1. graphite(0001), one impact of a neutral 5 eV Ar atom, incident at 45° from the normal, on a line that passes 1.90 Å from C at the top and 0.92 Å from C at the top, slab at 0 K, at the moment of the greatest force on the projectile: r2SCAN+rVV10 on r2SCAN geometries (remark: not checked against measurements; one trajectory, not a mean) PE vs. resting slab + distant projectile 1.60 eV
2. F/Si(100)-(2×1) (two F per dimer, one on each atom), one impact of a neutral 25 eV Ar atom, incident along the normal, on a line that passes 1.28 Å from F 1.5 Å above the top and 1.26 Å from Si at the top, slab at 0 K, at the moment of the greatest force on the projectile: r2SCAN (remark: not checked against measurements; one trajectory, not a mean) PE vs. resting slab + distant projectile 4.51 eV
3. clean Pt(111) surface, one impact of a neutral 6.8 eV Xe atom, configuration of maximum force on the projectile, approach at 30° from perpendicular, extrapolated incoming path passing two first-layer Pt atoms at 1.76 and 1.02 Å, target temperature 0 K: r2SCAN (remark: not checked against measurements; one trajectory, not a mean) PE vs. resting slab + distant projectile 2.55 eV
4. clean W(110) surface, one impact of a neutral 15 eV Ar atom, normally incident on a substrate at 0 K, aimed 0.1 Å off the outermost tungsten atom, along a line 0.10 Å from top-layer tungsten and 1.48 Å from tungsten 2.1 Å beneath the top, when the projectile experiences its largest force: RPBE on r2SCAN geometries (remark: not checked against measurements; one trajectory, not a mean) PE vs. resting slab + distant projectile 13.64 eV